Computed values

hexagonal InHf$_4$C$_2$Sb in P$\bar{6}$m2 (at 5 GPa) was studied in r2SCAN-L, where its atomic volume equals 16.9 Å³/atom.

hexagonal BrI in P6$_3$/mmc was studied in HSE06+D3(BJ) (remark: doubtful: it includes the strain energy of another functional's geometry), where its structural energy difference relative to the Cmcm form equals 559.6 meV per atom.

Within r2SCAN+rVV10, cubic Al$_2$Sr$_6$O in Fm$\bar{3}$m is found to have an E$_f$ of -0.70 eV atom⁻¹.

Within HSE06, rhombohedral β-CuCNS is found to have an energy at which optical absorption first reaches 10 per micrometre of 4.421 eV, an optical reflectivity at a wavelength of 589 nm of 14.30 %, an index of refraction n for 589 nm light of 2.216, an absorption index k at 589 nm of 0.000, an index of refraction n for 193 nm light of 1.667 and an absorption index k at 193 nm of 1.203.

Within PBEsol, tetragonal PtRh$_2$V$_3$ in P4/mmm is found to have a single-crystal elastic constant C33 of 426.8 GPa, a single-crystal elastic constant C44 of 147.5 GPa, a ν$_{VRH}$ of 0.296, a polycrystalline longitudinal sound velocity of 6.108 km s⁻¹, a shear sound speed (polycrystalline) of 3.287 km s⁻¹ and an elastic Debye temperature θ$_D$ of 460.1 K.

InAlS2 in C2/c was studied in PBEsol, where its conduction-band effective mass equals 0.19 m_0.

monoclinic C$_5$OsSe$_5$ in C2/c was studied in r2SCAN+rVV10, where its atomic volume equals 25.5 Å³/atom.

monoclinic Co$_2$WTiSi$_4$ in P2/m was studied in mBEEF, where its magnetic moment equals 0.15 μB per atom.